r2SCAN+rVV10 run on 4H-SiC(0001), with one H on each top Si atom, after adsorbing 6.1 O per nm², cell area 0.98 nm² (remark: a rebuilt layer, which a real surface needn't reach; on the hexagonally stacked one of this polytype's two terraces; this coverage is unstable against its neighbours, or a lower structure was missed) finished: Q_Bader (mean, before modification) of surface Si that ends up bonded to 1 added O = 2.88 e, ⟨q_Bader⟩ after modification, surface Si coordinated by 1 added O = 3.04 e, mean d(Si–C) of intact back bonds, pre-modification, surface Si receiving 1 added O = 1.882 Å, mean interatomic distance along intact Si–C back bonds in the modified surface, for surface Si binding 1 added O = 1.867 Å
rev-vdW-DF2//r2SCAN+rVV10 run on bare Mo(110) surface, reaction [C6H17N2Si]* + Mo(NMe2)4 → NMe2* + [C6H17N2Si]Mo(NMe2)3* (Mo(NMe2)4 = tetrakis(dimethylamido)molybdenum) at a full inhibitor layer of bis(dimethylamino)dimethylsilane (bound by SiMe2(NMe2)2 → SiC6H17N2* + ½ H2; 2.0 per nm²), supercell area of 1.54 nm² (remark: not checked against measurements; a structure isn't fully relaxed; from a constrained structure, not a true saddle; its electronic state is in doubt) finished: activation barrier from the adsorbed state = 3.80 eV
optB88-vdW//rev-vdW-DF2 run on ethylcyclopentadienyl on the Ru(10-15) surface, A = 1.35 nm² (remark: not checked against measurements) finished: integral formation energy per adsorbate at 0.7 nm⁻², CH4(g)/H2(g) references = 4.33 eV, integral formation energy per adsorbate at 1.5 nm⁻², CH4(g)/H2(g) references = 4.43 eV, integral formation energy per adsorbate at 2.2 nm⁻², CH4(g)/H2(g) references = 4.50 eV, integral formation energy per adsorbate at 3.0 nm⁻², CH4(g)/H2(g) references = 4.69 eV
r2SCAN-D4//ωB97X-D3(BJ) run on BF3⁻ + NH3⁺ ion-pair channel of gas-phase BF3(NH3) under electron impact (remark: not checked against measurements) finished: thermochemical onset at 0 K = 11.19 eV
ωB97M-V/SMD//B3LYP-D4 run on reaction in which the OH⁻ anion in water splits the Si–N bond of Si(NH2)-NH at one vertex of a Si4(NH)6 cage mimicking silicon nitride (all other vertices bearing H), explicit solvation by 3 further H2O, 1 mol dm⁻³ etchant, by an associative mechanism (remark: this method missed its lab check; the change with temperature is unreliable; ωB97M-V's Si-N barriers are far below those from measured etch rates) finished: free energy of activation ΔG_act (80 °C, max. rise from reactants or any prior minimum) = 62.6 kJ/mol, log₁₀(k_TST/s⁻¹) per bond (80 °C, [etchant] = 1 M) = 3.6
LAK on r2SCAN geometries run on a-InGaZnO4 cooled at a rate of 270 × 10¹² K/s, O atom (neighbours Zn at 1.92 Å (which has 3 O), Zn at 1.95 Å (4 O), Zn at 2.05 Å (5 O), In at 2.16 Å (6 O); 2.74 Å from the defect) at interstitial H (charge -1; as H on metal; nearest metals Zn at 1.7 Å, In at 1.8 Å, Ga at 2.5 Å, Zn at 3.3 Å and Zn at 3.3 Å) (remark: such values missed their lab check; a learned potential made the glass; usually not the lowest form at this charge; the sign means little, as η is near 1) finished: C_Q(¹⁷O) = 2.05 MHz, EFG asymmetry parameter η = 0.92
ωB97X-D3(BJ) run on gaseous CCl2Br⁻, singlet, anion of: bromodichloromethyl radical finished: net Hirshfeld charge on the C atom = -0.24 e, Hirshfeld atomic charge of each Cl = -0.24 e, net Hirshfeld charge on the Br atom = -0.29 e
ωB97M-V/SMD//B3LYP-D4 run on second intermediate in the aqueous cleavage of the Si-O bond of Si(OSiH3)2(OCH3)-OSiH3 (a cluster model of SiO2) by HF with H3O⁺, 3 further explicit waters, etchant at 1 mol/L, its parts already together, associative path; at this point: adduct finished: Wiberg bond order between the central Si and the leaving O = 0.31, IAO-derived charge of the silicon center = 1.93 e, IAO partial charge of the leaving oxygen atom = -0.83 e, Wiberg bond index of the newly formed Si–F bond = 0.55
r2SCAN+rVV10 run on otherwise hydrogen-covered silicon (001)-(2×1) surface, reaction AsH2C(CH3)3(g) → AsHC(CH3)3* + H* (dissociative adsorption) at the two atoms of one dimer (bare Ge and bare Ge), surface supercell of 2.36 nm² (remark: this method missed its lab check on barriers) finished: activation energy from the adsorbed state = 0.61 eV, ΔE_TS with reactants at infinite separation as reference = -0.63 eV, activation energy for the back reaction = 1.52 eV
LAK on r2SCAN geometries run on non-crystalline In–Ga–Zn oxide with [In]:[Ga]:[Zn] = 5:1:3, O atom (bonded to 2 In and 1 Ga; 2.62 Å from the defect) at an O vacancy (charge +2; the missing O was bonded to 3 In and 1 Ga; nearest metals In at 2.3 Å, In at 2.3 Å, Ga at 2.5 Å, In at 2.6 Å and In at 3.4 Å) (remark: such values missed their lab check; a learned potential made the glass; the sign means little, as η is near 1) finished: C_Q(¹⁷O) = -4.16 MHz
RPBE ΔSCF on r2SCAN+rVV10 geometries run on pristine Ir(111), C atom (bonded to 3 H and C; one of 2 alike) of intact adsorbed acetone, θ = 0.98 nm⁻² (remark: not checked against measurements) finished: core-level C 1s binding-energy shift (relative to C bonded to 3 H and C in gaseous acetone, after adding the adsorbate-free surface's work function) = -1.02 eV
rev-vdW-DF2 run on an adlayer of Me-amd on Al/Sc-terminated Al3Sc(111), 1.16 nm² cell, Me-amd: N,N'-dimethylacetamidinate (remark: not checked against measurements; the surface itself rearranges; a forced packing, past saturation) finished: average formation energy per adsorbate at a coverage of 4.3 nm⁻², relative to gas-phase CH4, NH3 and H2 = 3.83 eV